Task: estimate the PBEsol+DMFT result for the (010) surface of RuIrCo4 (Amm2) (3.9 Å film).
Answer: calculated band gap 0.00 eV

Task: estimate the HSE06 hybrid DFT result for a MgZrN2(110) slab (I41/amd) (thickness t = 7.9 Å).
Answer: calculated band gap 1.72 eV

Q: What does HSEsol give for an Y5AuTe4(001) slab (I4/m) (thickness t = 9.1 Å)?
A: The calculated band gap is 0.00 eV.

Task: estimate the HSE06 hybrid DFT result for Tl2SnFCl5 (I4mm).
Answer: calculated band gap 3.71 eV

Q: What does LAK give for Cs4Bi2O5 (Cm)?
A: The calculated band gap is 3.02 eV.

Task: estimate the HSEsol result for YbCuAs2 (P4/nmm).
Answer: calculated band gap 0.00 eV

Task: estimate the HSE06 hybrid DFT result for an ordered Mg0.5Cd0.5O(010) slab (Pmmn) (thickness t = 4.5 Å).
Answer: calculated band gap 2.69 eV

Task: estimate the HSE06 hybrid DFT result for the (100) surface of Pt2Cu5Ge (Pbam) (13.1 Å film).
Answer: calculated band gap 0.00 eV